Simulation summary

ordered In$_{0.75}$Ga$_{0.25}$As (I4/mmm), biaxially strained by -0.8% in the (001) plane by r2SCAN → density of states within about 0.2 eV of the Fermi level 0.533 states/eV per atom, energy relative to the unstrained cell 1.680 meV/atom, mean in-plane stress, positive in tension -1.448 GPa
ordered In$_{0.5}$Al$_{0.5}$As (P3m1), biaxially strained by -1% in the (11$\bar{2}$0) plane by PET-OMAD-S (machine-learned potential) → lowest optical phonon at the zone centre (negative if imaginary) 47.73 cm⁻¹
SrCoGaO$_6$ (P$\bar{3}$1m) by r2SCAN (remark: doubtful: the run may have ended in a false, metastable or unconverged electronic or spin state) → formation energy -1.4 eV per atom
PtZr$_3$S$_6$Se$_2$ (R$\bar{3}$m) by r2SCAN50 → theoretical smallest direct gap 3.451 eV
LiIn$_2$GaI$_4$ (P2/m) by PET-OMat-S (machine-learned potential) → bulk modulus 15 GPa
ZrTa3CrN5 (R3m) by r2SCAN → volume 11 Å³ per atom
Bi8TeSe3P2 (Pm) by HSE06+D3(BJ) → theoretical band gap 0.0 eV
Y$_2$S$_2$Se (Immm), using the Bi$_2$S$_2$Se cell parameters by PBEsol → mean distance to the nearest neighbour 2.753 Å, mean distance from the Y site to its 6 nearest neighbours 2.818 Å
Mg$_3$Rh$_4$Ga (P4/mmm) by MACE-MPA-0 (machine-learned potential) → formation energy -0.6 eV per atom
Co$_4$Al$_3$Si (P4/mmm), pressurized to 2.5 GPa by PBEsol → lattice constant a 2.784 Å, lattice constant c 11.26 Å, density 6.560 g/cm³, mean distance to the nearest neighbour 2.396 Å, shortest distance from Si to its first shell of neighbours 2.355 Å, longest distance from Si to its first shell of neighbours 2.355 Å
SrB$_2$PtO$_6$ (R$\bar{3}$) by PBEsol (remark: doubtful: two programs disagree under PBEsol) → extinction coefficient at 193 nm 0.660
Pd$_5$Cd (C2/m) by PBEsol (remark: without LO-TO splitting) → highest zone-center phonon frequency 221 cm⁻¹